First-principles data

acetylacetone (enol) adsorbed on chlorinated monoclinic HfO2(-111), with 2.3 terminal Cl and 6.9 bridging Cl per nm², coverage 0.76 per nm², intact; HSE06-D3//r2SCAN+rVV10 (remark: not checked against measurements); adsorbate binding energy E<sub>b</sub> (more negative = stronger binding) -0.62 eV
clean (111) facet of Cu, reaction Hf(NMe2)4 → Hf(NMe2)3* + NMe2* (Hf(NMe2)4 = tetrakis(dimethylamido)hafnium) at a full inhibitor layer of ethanethiol (bound by EtSH → C2H5S* + ½ H2; 6.1 per nm²), less one molecule per cell,, A = 1.48 nm², P = 10 Pa; transition-state theory on r2SCAN+rVV10 (remark: not checked against measurements; from a constrained structure, not a true saddle; the final products' energy is unknown; with estimated vibrations); log10 of the net turnover frequency in s⁻¹ at 150 °C, neglecting competing reactions -27.5; log10 of the net turnover frequency in s⁻¹ at 250 °C, neglecting competing reactions -23.3; log10 of the net turnover frequency in s⁻¹ at 350 °C, neglecting competing reactions -20.4
InGaZnO4 (space group P2/m), Sn on In's site next to Zn on Ga's site, with its cations ordered, in its lowest form at each charge; HSE (remark: not checked against measurements); donor level (+/0) above E<sub>v</sub> 0.40 eV; dε(+1/0)/dP, referenced to the VBM -16 meV/GPa; shift per unit pressure of the (+1/0) trap depth measured from the conduction band edge, E<sub>C</sub> − E<sub>T</sub> 39 meV/GPa
amorphous Si3N4 with 4.3 NH2 and 4.3 NH per nm², reaction N-H* + Hf(NMe2)4 → N-Hf(NMe2)3* + HNMe2 (Hf(NMe2)4 = tetrakis(dimethylamido)hafnium) at a full inhibitor layer of CF3COOH (bound by CF3COOH + NH2* → C2O2F3* + NH3; 3.4 per nm²), 1.16 nm² cell, gas at 10 Pa; transition-state theory on rev-vdW-DF2//r2SCAN+rVV10 (remark: not checked against measurements; its edge-sharing tetrahedra may be unusually reactive; one patch of a glass that a learned potential made; the slab has a lower form; with estimated vibrations); log10 of the net turnover frequency in s⁻¹ at 150 °C, neglecting competing reactions -18.9; log10 of the net turnover frequency in s⁻¹ at 250 °C, neglecting competing reactions -16.5; log10 of the net turnover frequency in s⁻¹ at 350 °C, neglecting competing reactions -14.9
zinc-blende GeSi (space group #216), La<sub>Ge</sub>; DD-RSH-CAM (remark: not converged with the cell's size; a charge may not be stable; this method missed its lab check on levels); PL band width W(300 K) for electron capture by the 0 state 0.24 eV
hydroxylated (101) surface of α-cristobalite SiO<sub>2</sub>, 4.9 OH nm⁻², all single silanols, reaction O-Hf(NEtMe)3* + H → O-Hf(NEtMe)2(NMeCHMe)* + H2 (hydrogen abstraction by a radical; following O-H* + Hf(NEtMe)4 → O-Hf(NEtMe)3* + HNEtMe; the grafted Hf is bonded to one O and one OH of the surface), periodic surface cell, 1.63 nm²; HSE06-D3(BJ)//r2SCAN+rVV10 (remark: not checked against measurements; no saddle was found); overall activation energy, largest rise from any state to a later one, with desorption included 0.07 eV
Mo-site Co in free-standing 2H-MoSe<sub>2</sub> single layer; r2SCAN+rVV10+SOC (remark: such values missed their lab check); acceptor level (0/-) above E<sub>v</sub> 1.06 eV; acceptor level (0/-) below E<sub>c</sub> 0.40 eV; Fermi-level position of the 0/-1 charge-state transition, with the vacuum level as zero -4.42 eV; double acceptor level (-/2-) above E<sub>v</sub> 1.84 eV; double acceptor level (-/2-) below E<sub>c</sub> -0.38 eV; Fermi-level position of the -1/-2 charge-state transition, with the vacuum level as zero -3.64 eV
oxygen vacancy near the a-Al<sub>2</sub>O<sub>3</sub>/a-SiO<sub>2</sub> interface, a-SiO<sub>2</sub> side, 0.5 Å from interface 1, local coordination 1 Al + 1 Si; TASK (remark: one site in one model; the same calculation in HSE06 missed its lab check); U_eff (q = +1) -0.79 eV
gas-phase reaction SiF3(hmds) → SiF3 + hmds, hmds: bis(trimethylsilyl)amido; a collision-limit estimate on PBE0-D3(BJ) (remark: not checked against measurements); maximum possible log10 k∞ at 200 °C, k∞ in s⁻¹ -34.5; maximum possible log10 k∞ at 300 °C, k∞ in s⁻¹ -24.9; maximum possible log10 k∞ at 400 °C, k∞ in s⁻¹ -18.1
an O dangling bond (backed by two Al) with F in place of the O near the interface of amorphous Al2O3 on monolayer MoS2, 2.0 Å into the amorphous Al2O3 from interface 2; HSE06+D3(BJ) (remark: one site in one model; shallow levels aren't counted); charge state stable throughout the bandgap of single-layer MoS<sub>2</sub> 0.00 e
α-Al2O3 (space group R-3c), Zr on Al's site, charge +1, no free-carrier scattering, 1e20 defects/cm³, averaged over directions; PBEsol (partly with r2SCAN force constants) + T-matrix and Boltzmann transport (remark: the same calculation in r2SCAN missed its lab check on dopants that give free carriers; the defect's scattering is probably a little low); LTC at 300 K with the defect modelled solely by changes in interatomic force constants 30.0 W/m-K
one Sn atom on a free-standing 1H-MoS<sub>2</sub> sheet with a MoS3 vacancy complex cut from the top side, three S neighbours of the missing Mo being absent; rev-vdW-DF2 on r2SCAN+rVV10 geometries (remark: the same calculation in r2SCAN+rVV10 missed its lab check); −ΔE<sub>ads</sub> at the most stable site, relative to the free atom 3.35 eV; energy of the transition state for crossing the sheet, with the free atom as zero -2.57 eV; energy change from an adatom on the pristine sheet to the most stable site -2.14 eV; energy at the through-sheet saddle point with respect to an adatom on the defect-free sheet -1.36 eV
wurtzite GaN alloyed with Y at 8.33% of the cation sites, (0001)-oriented film at +1% biaxial strain, single Ga<sub>44</sub>Y<sub>4</sub>N<sub>48</sub> special quasirandom structure, monodomain; GGA-PBEsol (remark: the same calculation in r2SCAN+rVV10 missed its lab check); piezoelectric charge constant d<sub>33</sub>,f of a clamped film, perpendicular to the film plane 4.24 pm/V
Ge in place of one Rh atom 0.7 Å below the stepped Rh(211) surface; RPBE on rescaled rev-vdW-DF2 geometries (remark: the same calculation in rev-vdW-DF2 missed its lab check on pure metals); Ge_Rh defect formation energy with chemical potentials from solid Ge and solid Rh -1.67 eV; energy of the impurity at this site relative to the same kind of site 4.5 Å deep (negative means more stable here) -1.12 eV
normal Si-Si bond near the interface between SiO<sub>2</sub> and Si<sub>0.75</sub>Ge<sub>0.25</sub>(001) strained to the Si lattice constant, 1.6 Å into the Si0.75Ge0.25 from interface 1, total charge 0, reaction: Si-Si + HF → Si-F + H-Si; HSE06 + transition-state theory with a kT/h prefactor (remark: one path at one site in one model; the products have a lower arrangement; not checked against measurements); decadic logarithm of the ZPVE-corrected rate constant of the reverse reaction in s⁻¹ at 125 °C -7.2; decadic logarithm of the ZPVE-corrected rate constant of the reverse reaction in s⁻¹ at 400 °C 1.3
orthorhombic antipolar ZrO<sub>2</sub> (space group No. 61, Pbca) containing silicon on 6.25% of its cation sites, on a (111) polar-phase template at -3% epitaxial strain, in its own energetically favored orientation, one Zr<sub>30</sub>Si<sub>2</sub>O<sub>64</sub> quasirandom configuration; LDA (remark: not checked against measurements); shortest axis of the pseudocubic unit cell 4.921 Å; length of the middle pseudocubic axis 4.967 Å; longest pseudocubic lattice parameter 5.138 Å
surface reaction EtCpH(ads) → EtCp(ads) + H(ads) on Ru(10-15), EtCpH: 1-ethylcyclopentadiene; RPBE//rev-vdW-DF2 (remark: not checked against measurements); ΔE<sub>rxn</sub> (species adsorbed separately) -0.30 eV
the gas-phase reaction InMe2(NC4H8) → InMe2 + NC4H8, NC4H8: pyrrolidino; a collision-limit estimate on r2SCAN-D4//PBE0-D3(BJ) (remark: not checked against measurements); maximum possible log10 k∞ at 200 °C, k∞ in s⁻¹ -6.0; maximum possible log10 k∞ at 300 °C, k∞ in s⁻¹ -1.5; maximum possible log10 k∞ at 400 °C, k∞ in s⁻¹ 1.7
gas-phase reaction Si(tBu)F3 → SiF3 + tBu; ωB97M(2)//PBE0-D3(BJ); bond strength as the dissociation enthalpy at T = 298 K 388.5 kJ/mol
gas-phase reaction SiH3OCH3 → SiHOCH3 + H2; optB88-vdW//PBE0-D3(BJ) (remark: not checked against measurements); molar enthalpy of reaction at 298 K 161.7 kJ/mol
amorphous In-Ga-O with In:Ga = 3:1, O atom (bonded to 1 In and 2 Ga at 1.86 to 2.14 Å), pristine, quenched model 3; HSE06 on r2SCAN geometries (remark: such values missed their lab check; a learned potential made the glass); ¹⁷O C_Q 5.13 MHz
substitutional fluorine impurity (F_O) in amorphous In-Ga-Zn-O of composition In:Ga:Zn = 1:1:2, at an O site with original bond lengths of 1.86 and 1.88 Å (Ga–O) and 1.99 Å (Zn–O); HSE06 (relaxed in HSE06) (remark: a learned potential made the glass; not checked against measurements; one site in one model); ΔE for filling V_O with ½F<sub>2</sub> (q = 0 → +1, E<sub>F</sub> = E<sub>CBM</sub>, negative if favorable) -4.40 eV; ΔE for filling V_O with ½F<sub>2</sub> (q = +2 → +1, E<sub>F</sub> = E<sub>CBM</sub>, negative if favorable) -5.14 eV
famatinite-type Cu<sub>3</sub>SbSe<sub>4</sub>, structure optimized with r2SCAN; HSE06 + Boltzmann transport with a constant mean free path (remark: not checked against measurements; its Fermi surface is small, so slight doping could change this greatly); Δρ<sub>⊥</sub>/ρ<sub>0</sub> (orbital, averaged over three axes, Bλ = 100 T·nm) 6.3 %; Δρ<sub>⊥</sub>/ρ<sub>0</sub> (orbital, averaged over three axes, Bλ = 1000 T·nm) 240 %; longitudinal orbital MR ratio [ρ(B) − ρ(0)]/ρ(0) at Bℓ = 100 T nm, three-axis mean 3.5 %; longitudinal orbital MR ratio [ρ(B) − ρ(0)]/ρ(0) at Bℓ = 1000 T nm, three-axis mean 23 %
Ag at the Σ5 (001) twist grain boundary in bcc Mo, substituting on the most open Mo site, one solute atom per 0.99 nm²; r²SCAN (remark: this method missed its lab check); energy of the segregated solute minus that of the solute on a substitutional site in bulk Mo -0.94 eV
clean C54-TiSi<sub>2</sub>(001), MoCl5 adsorbed on a full inhibitor layer of acetylacetone (enol) (bound by Hacac → C5H7O2* + H*; 2.6 per nm²), less one molecule per cell,, A = 1.57 nm², P = 10 Pa; transition-state theory on rev-vdW-DF2//r2SCAN+rVV10 (remark: not checked against measurements; the slab has a lower form; with estimated vibrations); log10 of the equilibrium fractional coverage of the molecular (non-dissociated) precursor state at 400 °C, ignoring its reactions 0.0
non-crystalline GeO<sub>2</sub>, reaction Ge-O + H2 → Ge-H + H-O of one molecule with one Ge-O bond, at one 1.77 Å bond picked for a low transition state and for a low product, with the attacked Ge bonded to 4 O, and the leaving O to 2 Ge at an angle of 114° to the bond, at the transition state; r2SCAN+rVV10 (remark: a learned potential made the glass; reducing the cations instead may be far more favourable); imaginary vibrational frequency with the remaining glass atoms frozen 1322 1/cm; d(Ge–O) between the attacked and leaving atoms 1.98 Å; distance between the attacked Ge and the attacking H of the molecule 1.78 Å; d(H_attacking–H_transferred) 0.98 Å; distance of the transferred hydrogen atom from the leaving oxygen atom 1.30 Å
amorphous Ga-Zn oxide (Ga:Zn = 1:2); r²SCAN (remark: a learned potential made the glass); average Bader charge of Ga 1.94 e; average Bader charge of Zn 1.31 e; average Bader charge of O -1.30 e
ZrO2 (space group Pca21), Cu on Zr's site, with the pure elements as reservoirs; r2SCAN with HSE06 band edges (remark: not checked against measurements); energy of defect formation with the Fermi level at the gap centre 9.44 eV; lowest-formation-energy charge state at midgap -2 e
SiH<sub>4</sub> on C-type (bixbyite) Y<sub>2</sub>O<sub>3</sub>(111) after fluorination to 3.1 bridging F per square nanometre, associative (non-dissociative) adsorption at 0.52 nm⁻²; RPA@PBEsol//r2SCAN+rVV10 (remark: not checked against measurements); adsorbate binding energy E<sub>b</sub> (more negative = stronger binding) -0.43 eV
conversion of surface-bound Zn(C₂H₅) and IrCl₃ into surface-bound Zn(C₂H₅)Cl and IrCl₂ on Ir(111); harmonic transition-state theory on optB88-vdW//rev-vdW-DF2 (remark: the same calculation in rev-vdW-DF2 missed its lab check on barriers); log10 k<sub>fwd</sub> (s⁻¹ per site, unit coverages) at 200 °C 6.5; log10 k<sub>fwd</sub> (s⁻¹ per site, unit coverages) at 300 °C 7.6; log10 k<sub>fwd</sub> (s⁻¹ per site, unit coverages) at 400 °C 8.4
gas-phase negative ion formation via e⁻ + WHCl<sub>4</sub> → WHCl<sub>3</sub> + Cl⁻; PBE0-D3(BJ)//ωB97X-D3(BJ) (remark: not checked against measurements); thermochemical threshold at 0 K -0.57 eV
amorphous In-Ga-O with In:Ga = 1:2, Ga atom (bonded to 4 O; to 5 O without the defect; 3.83 Å from the defect) at interstitial H (charge -1; as a hydroxyl; nearest metals Ga at 2.5 Å, In at 2.6 Å, Ga at 2.7 Å, In at 2.7 Å and In at 3.5 Å); LAK on r2SCAN geometries (remark: such values missed their lab check; a learned potential made the glass; metals trap two of the electrons, and in HSE06 such forms are almost never as stable as charge +1; includes a lasting rearrangement of the glass); ⁷¹Ga C_Q 32.6 MHz